r2SCAN molecular dynamics gives the recoil ejection of OH from the surface of monoclinic ZrO$_{2}$(001) after hydroxylation, with 7.5 bridging OH per nm² (7.275 eV center-of-mass recoil of OH along the outward normal, with its O atom 0.48 Å below the highest atom and 2 O-Zr bonds to the substrate, cell area 1.07 nm², T = 0 K, one trajectory) a peak restoring force on the OH group of 3.07 eV/Å, an increase in OH height at maximum force F$_{max}$ of 0.80 Å, an ejection angle from the surface normal as the OH clears the surface of 20 deg, a lateral KE of the ejected OH as it comes clear of 0.14 eV, a kinetic energy of the OH group about its centre of mass as it comes free of 0.06 eV and an instantaneous kinetic energy of the substrate atoms as the OH breaks clear of 0.53 eV.